Simulation summary

As₂BaCaZn (No. 36) | PET-MAD-S 1.6 (machine-learned potential) (remark: without LO-TO splitting) | maximum zone-center phonon frequency (no LO-TO splitting): 257 cm-1
BaFe₂Si₂ (No. 139) | PBEsol+DMFT | largest persistent d-electron local moment in the paramagnet: 0.406 μ_B | largest instantaneous d-shell magnetic moment: 1.718 μ_B | QP mass enhancement: 1.528
C₃Si₂Ti (No. 44), substitutional aluminum impurity at the silicon site, site fraction 1/10 | r2SCAN meta-GGA | length of lattice vector a: 3.147 angstrom | lattice parameter b: 9.607 angstrom | cell length c: 4.513 angstrom | ⟨d⟩ from the doped site to its 4 NNs: 2.015 angstrom | change in cell volume per atom: 1.089 %
CdPb₄S₅ (No. 71), (001)-oriented surface, 10.3 Å thin film | r2SCAN meta-GGA | EA: 4.3 eV
ordered Hf₂In₀.₅Ga₀.₅N (No. 187) | DFT (PBEsol) | calculated E_gap: 0.0 eV
ordered InSe₀.₅S₀.₅ (No. 44), two-dimensional crystal, 1 monolayer | HSE06+D3(BJ) | calculated E_gap: 2.6 eV
N₅Sc₄Y (No. 87), (100)-oriented surface, 7.2 Å thin film | r2SCAN meta-GGA | ionization potential: 3.6 eV
Al₃FeSi₂ (No. 108), neutral vacant aluminum site (9-fold site), 24-atom host supercell | HSE06 hybrid DFT | density of states within about 0.4 eV of the Fermi energy: 0.209 states/eV per atom